Task: estimate the DFT-PBE result for trigonal ordered ZnS$_{0.5}$Se$_{0.5}$(11$\bar{2}$0) in P3m1 (9.9 Å thick layer).
Answer: mean nearest-neighbor separation 2.357 angstrom, film thickness (nucleus to nucleus) 8.498 angstrom and minimum atomic pair distance r$_{min}$ 2.259 angstrom

Q: What does DFT-PBE give for cubic Ta$_2$ReRu(110) in Fm$\bar{3}$m (4.5 Å thick layer)?
A: The mean nearest-neighbor separation is 2.607 angstrom, the film thickness (nucleus to nucleus) is 2.152 angstrom and the minimum atomic pair distance r$_{min}$ is 2.606 angstrom.

Task: estimate the DFT-r2SCAN result for a (001) slab of karrooite (magnesium dititanate) in Cmcm (10.0 Å thick layer).
Answer: mean nearest-neighbor separation 1.845 angstrom, film thickness (nucleus to nucleus) 8.934 angstrom and minimum atomic pair distance r$_{min}$ 1.682 angstrom

Task: estimate the DFT-PBEsol result for the (100) surface of rutile VO2 in P42/mnm (11.3 Å film).
Answer: mean nearest-neighbor separation 1.842 angstrom, film thickness (nucleus to nucleus) 11.03 angstrom and minimum atomic pair distance r$_{min}$ 1.742 angstrom

Task: estimate the DFT-PBE result for the (100) surface of HfNi2Si2 in I4/mmm (7.5 Å film).
Answer: mean nearest-neighbor separation 2.360 angstrom, film thickness (nucleus to nucleus) 6.074 angstrom and minimum atomic pair distance r$_{min}$ 2.234 angstrom

Q: What does DFT-PBEsol give for a (101) slab of tetragonal copper(II) oxide (CuO) in P4$_2$/mmc (5.1 Å thick layer)?
A: The mean nearest-neighbor separation is 1.837 angstrom, the film thickness (nucleus to nucleus) is 3.485 angstrom and the minimum atomic pair distance r$_{min}$ is 1.813 angstrom.

Q: What does DFT-PBE give for monoclinic ordered W$_{0.5}$Mo$_{0.5}$Si$_2$(100) in C2/m (4.1 Å thick layer)?
A: The mean nearest-neighbor separation is 2.523 angstrom, the film thickness (nucleus to nucleus) is 2.324 angstrom and the minimum atomic pair distance r$_{min}$ is 2.493 angstrom.

Q: What does DFT-PBE give for a (001) film of Ag2Al3 (about 10 Å thick (on the ordered crystal's own axes), with Sn for the outermost Al)?
A: The mean nearest-neighbor separation is 2.753 angstrom, the thickness excluding van der Waals radii is 9.163 angstrom and the substituent–host nearest-neighbor distance in the film is 2.920 angstrom.